Calculated properties

AlSb, (110)-oriented surface, 6.6 Å thick film; PW91; IP: 4.90 eV [measured: ionisation energy = 5.22 eV (single crystal, (110) face, 2e+17 carriers per cm³, 300 K, p-type, photoemission threshold)]
LaFe4P12 (No. 204); rVV10; density of electronic states g(E) within roughly 0.4 eV on either side of the Fermi level: 0.308 states/eV per atom
TaNbN (No. 156), point defect V_Nb×, supercell of 27 atoms; DFT (PBEsol); mean radial displacement of the defect's first coordination shell (positive outward): 0.028 angstrom; greatest distance moved by any host atom: 0.041 angstrom
Fe3Ni2, (0001) film, about 8 Å thick ({111} on the underlying cubic axes); DFT (PBEsol); calculated VBM–CBM gap: 0.00 eV
GdScSi2 (No. 38), (010)-oriented surface, 8.3 Å thick film; DFT (PBE); magnetization M: 1.94 μ_B/atom
WSSe (No. 6), nanosheet, 2 layers thick; PBE+D3(BJ); energy of cleavage: 0.59 J/m²
SnPt3SSe7 (No. 6), point defect V_Pt× (next to 1 S and 5 Se), supercell of 24 atoms; PBE+D3(BJ); mean radial displacement of the defect's first coordination shell (positive outward): -0.098 angstrom; greatest distance moved by any host atom: 0.526 angstrom
Ge2Si3 (No. 160); DFT (PBE); cell length a: 3.939 angstrom; unit cell dimension c: 48.23 angstrom
coesite (SiO2) (No. 15), point defect V_O× (site 3 of 5), oxygen-rich, 24 atoms/cell; DFT (r2SCAN); ΔEf: 6.48 eV
MgZnSe2 (No. 186), (10-10)-oriented surface, 3.5 Å thick film; hybrid DFT (HSE06); electron affinity χ: 2.98 eV
AlIn2Se2S, sheet; PET-OMAD-S (machine-learned potential); E_f: -0.56 eV per atom
Au (Im-3m), (110) surface, 9.3 Å film; PW91; density of electronic states g(E) within roughly 0.2 eV on either side of the Fermi level: 0.315 states/eV per atom
Be2Al3GaO8 (No. 6); MACE-MPA-0 (machine-learned potential); B0: 152 GPa
InAlAsSb (No. 156), (11-20)-oriented surface, 13.0 Å thick film; DFT (r2SCAN); calculated min. direct gap: 1.111 eV
SrCaCd4Sb4 (No. 12), (010)-oriented surface, 9.4 Å thick film; DFT (PBEsol); mean nearest-neighbour (NN) spacing: 2.904 angstrom; film thickness measured between the outermost atomic centers: 7.499 angstrom; shortest interatomic contact: 2.800 angstrom
HfZrCu (No. 107); PET-MAD-S 1.6 (machine-learned potential); E_f: -0.14 eV per atom